formula	space group	case	theory	remark	result	observed
InGa3Sb4	R3m	-	PBEsol	-	elastic constant C44 24.02 GPa; Poisson's ratio (Hill average) 0.273; Vickers hardness (empirical estimate) 3.908 GPa; longitudinal speed of sound in a polycrystal 3.848 km/s; transverse speed of sound in a polycrystal 2.150 km/s; elastic Debye temperature 229.2 K	-
BeInAlSe$_4$	#82	-	PET-OMAD-S (machine-learned potential)	-	elastic constant C44 35.52 GPa; Poisson's ratio (Hill average) 0.256; longitudinal speed of sound in a polycrystal 4.072 km/s; transverse speed of sound in a polycrystal 2.330 km/s; elastic Debye temperature 268.6 K	-
MgAg4Zn2Ga	P4/mmm	-	MACE-MPA-0 (machine-learned potential)	doubtful: it relaxed to a cell whose proportions differ from the given one's by over 8%	elastic constant C44 36.63 GPa; Poisson's ratio (Hill average) 0.398; longitudinal speed of sound in a polycrystal 3.476 km/s; transverse speed of sound in a polycrystal 1.431 km/s; elastic Debye temperature 187.8 K	-
Cd2Zn2SeTe3	P3m1	-	PET-OMat-S (machine-learned potential)	-	elastic constant C44 15.46 GPa; Poisson's ratio (Hill average) 0.314; longitudinal speed of sound in a polycrystal 3.353 km/s; transverse speed of sound in a polycrystal 1.746 km/s; elastic Debye temperature 184.4 K	-
HfMoSe3Te	P3m1	-	rev-vdW-DF2	-	elastic constant C44 8.86 GPa; Poisson's ratio (Hill average) 0.277	-
Zn$_3$Hg$_2$Te$_5$	#160	-	PET-MAD-S 1.6 (machine-learned potential)	-	elastic constant C44 16.66 GPa; Poisson's ratio (Hill average) 0.313; longitudinal speed of sound in a polycrystal 3.219 km/s; transverse speed of sound in a polycrystal 1.679 km/s; elastic Debye temperature 177.7 K	-
AgInSiTe4	I-4	-	PET-OMat-S (machine-learned potential)	-	elastic constant C44 16.94 GPa; Poisson's ratio (Hill average) 0.259; longitudinal speed of sound in a polycrystal 2.835 km/s; transverse speed of sound in a polycrystal 1.616 km/s; elastic Debye temperature 166.2 K	-
Pt	Fm-3m	-	r2SCAN	-	elastic constant C44 59.52 GPa; Poisson's ratio (Hill average) 0.410; longitudinal speed of sound in a polycrystal 4.038 km/s; transverse speed of sound in a polycrystal 1.578 km/s; elastic Debye temperature 214.3 K	C44 = 76.5 GPa (single crystal, 300 K), Poisson's ratio = 0.39, longitudinal speed of sound = 4.15 km/s, transverse speed of sound = 1730 m/s, or 1.73 km/s (293 K), Debye temperature = 233 K (approximate value)
Cu$_6$TaVTe$_8$	#115	-	PET-OMat-S (machine-learned potential)	-	elastic constant C44 17.46 GPa; Poisson's ratio (Hill average) 0.246; longitudinal speed of sound in a polycrystal 2.904 km/s; transverse speed of sound in a polycrystal 1.685 km/s; elastic Debye temperature 186.7 K	-
HfRhBi	#216	-	LDA	-	elastic constant C44 56.51 GPa; Poisson's ratio (Hill average) 0.331; longitudinal speed of sound in a polycrystal 4.165 km/s; transverse speed of sound in a polycrystal 2.095 km/s; elastic Debye temperature 254.9 K	-
BaInAs	#156	-	PET-MAD-S 1.6 (machine-learned potential)	-	elastic constant C44 31.39 GPa; Poisson's ratio (Hill average) 0.253; longitudinal speed of sound in a polycrystal 3.499 km/s; transverse speed of sound in a polycrystal 2.011 km/s; elastic Debye temperature 207.9 K	-
In$_3$PAsSb	#156	-	PET-OMAD-S (machine-learned potential)	-	elastic constant C44 19.95 GPa; Poisson's ratio (Hill average) 0.310; Vickers hardness (empirical estimate) 3.383 GPa; longitudinal speed of sound in a polycrystal 3.881 km/s; transverse speed of sound in a polycrystal 2.035 km/s; elastic Debye temperature 219.9 K	-
Mg3BN3	P4/mmm	at 10 GPa	r2SCAN	-	elastic constant C44 11.87 GPa; Poisson's ratio (Hill average) 0.356	-
Ta$_2$W$_2$Ag	#139	-	MACE-MPA-0 (machine-learned potential)	doubtful: it relaxed to a cell whose proportions differ from the given one's by over 8%	elastic constant C44 70.34 GPa; Poisson's ratio (Hill average) 0.347; longitudinal speed of sound in a polycrystal 4.189 km/s; transverse speed of sound in a polycrystal 2.028 km/s; elastic Debye temperature 260.3 K	-
Zr$_3$HfZn$_4$	#123	-	MACE-MPA-0 (machine-learned potential)	-	elastic constant C44 80.41 GPa; Poisson's ratio (Hill average) 0.302; longitudinal speed of sound in a polycrystal 4.596 km/s; transverse speed of sound in a polycrystal 2.449 km/s; elastic Debye temperature 308.5 K	-
trigonal BaMoPO6	P312	-	PBEsol	not the ground state	elastic constant C44 35.52 GPa; largest spin moment on one atom 0.560 μB; Poisson's ratio (Hill average) 0.330; longitudinal speed of sound in a polycrystal 5.946 km/s; transverse speed of sound in a polycrystal 2.995 km/s; elastic Debye temperature 419.9 K	-
Cd$_3$Zn$_2$S$_4$Te	#160	-	PET-MAD-S 1.6 (machine-learned potential)	-	elastic constant C44 16.09 GPa; Poisson's ratio (Hill average) 0.352; longitudinal speed of sound in a polycrystal 4.175 km/s; transverse speed of sound in a polycrystal 1.996 km/s; elastic Debye temperature 229.4 K	-
MgTaNi$_2$	#225	-	r2SCAN	-	elastic constant C44 86.65 GPa; Poisson's ratio (Hill average) 0.324; longitudinal speed of sound in a polycrystal 5.176 km/s; transverse speed of sound in a polycrystal 2.643 km/s; elastic Debye temperature 367.8 K	-
LaNi5Al2	I4/mmm	-	PET-OMat-S (machine-learned potential)	-	elastic constant C44 35.75 GPa; Poisson's ratio (Hill average) 0.351; longitudinal speed of sound in a polycrystal 4.809 km/s; transverse speed of sound in a polycrystal 2.305 km/s; elastic Debye temperature 321.3 K	-
HfTi2Zn3	P4/mmm	-	PET-OMat-S (machine-learned potential)	-	elastic constant C44 87.37 GPa; Poisson's ratio (Hill average) 0.311	-
Ba$_2$Pt$_3$	#166	-	MACE-MPA-0 (machine-learned potential)	-	elastic constant C44 23.09 GPa; Poisson's ratio (Hill average) 0.330; longitudinal speed of sound in a polycrystal 3.035 km/s; transverse speed of sound in a polycrystal 1.530 km/s; elastic Debye temperature 166.1 K	-
CrAs2	P63/mmc	-	SOGGA11	-	elastic constant C44 49.38 GPa; Poisson's ratio (Hill average) 0.325; longitudinal speed of sound in a polycrystal 5.118 km/s; transverse speed of sound in a polycrystal 2.604 km/s; elastic Debye temperature 335.0 K	-
Pb$_2$Ge$_3$	#160	-	PET-OMAD-S (machine-learned potential)	-	elastic constant C44 14.05 GPa; Poisson's ratio (Hill average) 0.324; longitudinal speed of sound in a polycrystal 3.073 km/s; transverse speed of sound in a polycrystal 1.569 km/s; elastic Debye temperature 168.8 K	-
NaCuAsO$_4$	#82	-	MACE-MPA-0 (machine-learned potential)	-	elastic constant C44 14.60 GPa; Poisson's ratio (Hill average) 0.334; longitudinal speed of sound in a polycrystal 4.122 km/s; transverse speed of sound in a polycrystal 2.058 km/s; elastic Debye temperature 280.5 K	-